First-principles data

With HSE06-D3(BJ)//r2SCAN+rVV10, we obtain for the reaction SiHCl3(g) → SiHCl2* + Cl* (dissociative adsorption; the two halves go to facing atoms of two dimer rows) at whichever two nearby dimer atoms give the lowest path (bare Si and bare Si) on clean Ge(001)-(2×1) with a top layer of Si (2.56 nm² cell) (remark: not checked against measurements) an adsorption energy before reaction (negative if bound) of -0.71 eV, a reaction energy (from the separated reactants to the product) of -1.95 eV and a reaction energy (from the separated reactants to the product, at the best site found) of -2.63 eV.
With r2SCAN+rVV10, we obtain for the etch step H2O2(g) → H2O (near the surface, with no covalent bond to it) + O (on its neighbour Si and a further Si), with the surface's Si-Si parted (the first reaction of H2O2 near the Ge-Si back bond of (*Si)2(*SiH)GeH; Ge in place of the reacting Si atom) on Si(100)-(2×1), with one H on each dimer atom (1.18 nm² cell) (remark: not checked against measurements) an adsorption energy before reaction (negative if bound) of -0.29 eV and a reaction energy (from the separated reactants to the product) of -4.96 eV.
With rev-vdW-DF2//r2SCAN+rVV10, we obtain for the etch step ClF3(g) → ClF2 (near the surface, with no covalent bond to it) + F (held as an anion, near the surface but with no covalent bond to it), with none of the surface's bonds parted (the first reaction of ClF3 near the Si-N back bond (to *NH) of (*N)2(*NH)SiF) on β-Si₃N₄(0001) surface with 6.0 NH₂ and 6.0 NH groups per nm² (1.50 nm² cell) (remark: not checked against measurements) an adsorption energy before reaction (negative if bound) of -0.49 eV and a reaction energy (from the separated reactants to the product) of -0.84 eV.
With HSE06-D3(BJ)//r2SCAN+rVV10 with a ωB97M-V cluster correction, we obtain for the etch step (*O)3GeF + HF(g) → (*O)2GeF2 + *OH (HF breaking the Ge-O back bond; Ge in place of the reacting Si atom) on SiO₂(101) surface in the α-cristobalite phase with a silanol number of 4.9 OH/nm² (single silanols) (1.63 nm² cell) (remark: not checked against measurements) an adsorption energy before reaction (negative if bound) of -0.62 eV and a reaction energy (from the separated reactants to the product) of -0.19 eV.
With HSE06-D3(BJ)//r2SCAN+rVV10, we obtain for the reaction BH3(g) → BH2* + H* (dissociative adsorption; BH2 goes to the Ge atom and H to the Ga atom) at the two atoms of one dimer (bare Ge and bare Ga) on adsorbate-free Ge(001)-(2×1) (2.56 nm² cell) (remark: not checked against measurements) an adsorption energy before reaction (negative if bound) of -1.49 eV, a reaction energy (from the separated reactants to the product) of -0.88 eV and a reaction energy (from the separated reactants to the product, at the best site found) of -1.46 eV.
With r2SCAN+rVV10, we obtain for the etch step HCl(g) → Cl (on 3 Ag) + H (on 3 Ag) (HCl breaking its H-Cl bond) on Ag (111) surface, no adsorbates (1.15 nm² cell) (remark: not checked against measurements) an adsorption energy before reaction (negative if bound) of -0.24 eV and a reaction energy (from the separated reactants to the product) of -0.93 eV.
With r2SCAN+rVV10, we obtain for the reaction SiH2Cl2(g) → SiHCl2* + H* (dissociative adsorption) at two bonded surface atoms (bare Ge and bare Ge) on otherwise H-terminated Ge(110) (1.36 nm² cell) (remark: not checked against measurements) an adsorption energy before reaction (negative if bound) of -0.38 eV and a reaction energy (from the separated reactants to the product) of -1.74 eV.
Calculations on the reaction O-H* + HfCl4 → O-HfCl3* + HCl (first ligand exchange) on GaAs(110) with OH on every surface Ga and H on every surface As, one per atom (1.35 nm² cell) with RPBE//r2SCAN+rVV10 (remark: not checked against measurements) yield an adsorption energy before reaction (negative if bound) of -0.20 eV, a reaction energy (from the separated reactants to the separated products) of -0.02 eV, a reaction energy (from the separated reactants to the adsorbed products, before desorption) of 0.27 eV and a desorption energy of the gaseous product of -0.29 eV.
With r2SCAN+rVV10, we obtain for the ligand transfer F* + Hhfac → hfac* + HF, which hands hfac to a top Hf atom (originally bonded to 5 F and 1 O) on amorphous HfO₂ with 6.7 F/nm² (1.19 nm² cell) (remark: not checked against measurements; one patch of a glass that a learned potential made; the surface is metastable, as it has a lower form) an adsorption energy before reaction (negative if bound) of -1.42 eV, a reaction energy (from the separated reactants to the separated products) of -0.45 eV, a reaction energy (from the separated reactants to the adsorbed products, before desorption) of -0.44 eV, a desorption energy of the gaseous product of -0.01 eV and a reaction energy (from the separated reactants to the separated products, in the surface's lowest form found) of -0.56 eV.
With r2SCAN+rVV10, we obtain for the reaction Si2H6(g) → SiH3* + SiH3* (dissociative adsorption) at the two atoms of one dimer (bare Si and bare Si) on Si(001)-(2×1) with H on the surrounding sites and one subsurface Sn atom right under the reaction site (2.36 nm² cell) (remark: not checked against measurements) an adsorption energy before reaction (negative if bound) of -0.48 eV and a reaction energy (from the separated reactants to the product) of -2.61 eV.
With rev-vdW-DF2//r2SCAN+rVV10, we obtain for the reaction O-H* + W(NtBu)2(NMe2)2 → O-W(NtBu)2(NMe2)* + HNMe2 (first ligand exchange) on hydroxylated α-Al₂O₃ substrate, (0001) face, bridging OH site density 15.3 nm⁻² (1.37 nm² cell) (remark: not checked against measurements) an adsorption energy before reaction (negative if bound) of -0.83 eV and a reaction energy (from the separated reactants to the separated products, at the best site found) of -1.28 eV.